Calculated properties

rev-vdW-DF2 gives the transition state of chlorine in-diffusion at the (100) surface of copper (θ = 1.7 Cl atoms nm⁻², between the preferred surface site and the preferred subsurface site 2.15–4.3 Å deep) (remark: the saddle leads to a state with a displaced host atom) a height of Cl above the clean surface's top atoms of -3.39 Å, a distance from Cl to the nearest Cu of 2.17 Å and a Bader charge of Cl of -0.60 e. rev-vdW-DF2 predicts that atomic Cl on the N-terminated ε-TaN(10-11) surface (1.2 Cl/nm², most stable site) has a height of Cl above the clean surface's top atoms of 1.30 Å, a distance from Cl to the nearest Ta of 2.46 Å and a Bader charge of Cl of -0.63 e.